thermal ALD of HfSi on Si-terminated HfSi(210) (axes b < c < a) from Hf(N(CH3)2)3Cp, then Si2Cl6, then H2, doses: 10 Pa for 2 s then 100 Pa for 10 s then 100 Pa for 10 s, with 5 s purges by a mean-field microkinetic model on rev-vdW-DF2 (worse than guessing on published processes) (remark: this model missed its lab check; the model has no sink for the precursor's carbon, so any that stays limits growth; some by-products' volatility is assumed; no growth of HfSi, with solid C favoured; that may be false, as this functional puts deposition too far uphill) → net Hf growth per cycle (100 °C) 0.00 atoms/nm², net Si growth per cycle (100 °C) 0.011 atoms/nm², net Hf growth per cycle (200 °C) 0.00 atoms/nm², net Si growth per cycle (200 °C) 0.00 atoms/nm²
thermal ALD process for HfN with HfBr4 as the first precursor and N2H4 as the second reactant on Hf- and N-co-terminated HfN(100), doses: 10 Pa for 2 s then 100 Pa for 10 s, with 5 s purges by a mean-field microkinetic model on rev-vdW-DF2 (worse than guessing on published processes) (remark: this model missed its lab check; the model lacks some of a nitride's states, so a lack of growth may be false; saturation is unsure, as dense layers rebuild the surface; no growth of HfN; that may be false, as this functional puts deposition too far uphill) → net Hf growth per cycle (100 °C) 0.00 atoms/nm², net N growth per cycle (100 °C) 0.00 atoms/nm², net Hf growth per cycle (200 °C) 0.00 atoms/nm², net N growth per cycle (200 °C) 0.00 atoms/nm², net Hf growth per cycle (300 °C) 0.00 atoms/nm², net N growth per cycle (300 °C) 0.00 atoms/nm²